Computed values

formula  space group  system  functional  remark  result
BiMg2O2(PO4)  Pnma  Bi_Mg center, Wyckoff site 4c, atomic coordinates 0.41, 0.25, 0.8  DD-RSH-CAM  further charges may be stable  (+1/-1) defect level above the top of the valence band 5.16 eV; (+1/-1) defect level below the bottom of the conduction band 1.40 eV; (-1/-3) defect level above the top of the valence band 6.25 eV; (-1/-3) defect level below the bottom of the conduction band 0.31 eV
Na2MgAlF7 weberite  -  Na diffusion via vacancies, ion charge: 1, path: the easiest  r2SCAN on a learned potential's paths  -  migration energy barrier 0.38 eV
Ce2NCl3(010)  Ibam  top layer Cl, then Ce, from the bulk band edges  r2SCAN+U  -  ionisation energy 5.1 eV
LaV0.125Sc0.875O3  Pnma  random mixed crystal  HSE  -  calculated band gap 3.0 eV
CuNbS3  Pnma  interstitial Nb  r2SCAN with HSE06 band edges  further charges may be stable  zero-phonon line (ZPL) for hole capture at q = +3 0.52 eV; lattice reorganization energy λ (h⁺ capture, initial q = +3) 0.27 eV
inverse spinel Zn2SnO4  Imma  N on O's site, site 8i at 0.23 0.25 0.0, in the growth that favours it most  r2SCAN with HSE06 band edges  -  midgap formation energy 2.79 eV
Rb2Cd(SeO3)2  R-3m  N on O's site  r2SCAN with HSE06 band edges  -  emission linewidth at 300 K for electron capture by the 0 charge state 0.59 eV
MgGaF5(130)  C2221  top layer F, then F and Ga, from the bulk band edges  r²SCAN  -  ionisation energy 11.2 eV